Calculated properties

| compound | symmetry | system | theory | computed band gap [eV] |
|---|---|---|---|---|
| Cu8SnGe | P422 | -0.5% uniaxial strain along [110] | r2SCAN+SOC | 0.00 |
| Fe<sub>3</sub>Co<sub>2</sub>Ni<sub>7</sub> | #5 | (001) plane strained biaxially by +2% | r²SCAN | 0.00 |
| WSnSe<sub>4</sub> | #8 | - | HSE | 0.00 |
| C<sub>10</sub>H<sub>15</sub>N<sub>3</sub>S<sub>8</sub> | #1 | - | HSE06+D3 | 2.56 |
| CrPt<sub>5</sub> | #6 | with the lattice vectors of CrAu<sub>5</sub> | HSEsol | 0.00 |
| C4Cl6Ge2O4Ru | P21/c | at 1 GPa | HSEsol | 4.31 |
| MgSiAsP | #5 | C2 atomic arrangement | r²SCAN | 1.48 |
| VIr2Co | Pmmn | - | MS-PBEl | 0.00 |